Calculated properties

Compound & Symmetry & Method & Remark & Result \\
\hline
orthorhombic LiMnVO4 & Cmcm & r2SCAN+U & - & shear modulus 48.2 GPa; Young's modulus 125 GPa; Poisson ratio 0.29; density 3.71 g/cm³; hydrostatic bulk modulus 100 GPa; universal anisotropy index 0.23 \\
cubic MgIrSb & F-43m & r2SCAN & - & volume 20.0 Å³ per atom \\
trigonal BaPdCr2O8 & P-3 & r2SCAN & - & volume 14.9 Å³ per atom \\
cubic Mn2AuSe4 & Fd-3m & r2SCAN & - & formation energy -0.55 eV per atom \\
orthorhombic TiVSb & Pmmn & r2SCAN & - & log moment slope with log volume 3.78; hydrostatic bulk modulus 99.3 GPa \\
orthorhombic K3Al2Sb3 & Cmcm & r2SCAN+rVV10 & - & electrons per atom (filled shells, K 3p) 6.0; band centre from the valence band top (filled shells, K 3p) -14.74 eV; electrons per atom (filled shells, Al 3p) 1.9; electrons per atom (filled shells, Sb 5s) 1.6; band centre from the valence band top (filled shells, Sb 5s) -8.63 eV; electrons per atom (filled shells, Sb 5p) 4.1 \\
monoclinic Hf2ZrBi & P2_1/m & r2SCAN & - & mean Bader basin volume (Hf) 20.2 Å³; mean Bader basin volume (Zr) 19.6 Å³; mean Bader basin volume (Bi) 33.9 Å³ \\
SrLaCuTeS2 & Cmcm & r2SCAN+rVV10 & elastically unstable & elastic constant (C44) -6.8 GPa; elastic constant (C55) 26.3 GPa; elastic constant (C66) 30.0 GPa \\
MgPdAu2 & I-4m2 & r2SCAN & - & states at the Fermi level 0.23 per eV per atom \\
triclinic C16H17ClO & P-1 & r2SCAN + SOC & - & valence spin splitting 0.00 meV; valence spin splitting coefficient α 0.00 eV Å; conduction spin splitting 0.00 meV; conduction spin splitting coefficient α 0.00 eV Å \\
tetragonal Ca2PtAu3Al4 & P-4m2 & r2SCAN & - & permittivity at 633 nm (ε1) -12; permittivity at 633 nm (ε2) 12 \\
tetragonal LaY2AlC & P4/mmm & r2SCAN & - & volume 25.2 Å³ per atom \\
orthorhombic YMgGaS4 & Imma & r2SCAN & - & shear modulus 35.7 GPa; Young's modulus 92.6 GPa; Poisson ratio 0.30; density 3.41 g/cm³; hydrostatic bulk modulus 76.6 GPa; universal anisotropy index 0.20 \\
hexagonal NiAuO2 & P6_3/mmc & r2SCAN+U & - & bulk modulus 170 GPa \\
rhombohedral LiTaMo2O6 & R3 & HSE06 & - & sizes of the largest moments within atomic spheres (Mo) 1.71 μB \\
monoclinic CrSbBr6 & C2 & r2SCAN+U+rVV10 & - & hole mass (at 14° from the normal to the bc plane) 1.5 m_e; hole mass (along b) 3.7 m_e; hole mass (at 14° from c) 5.7 m_e \\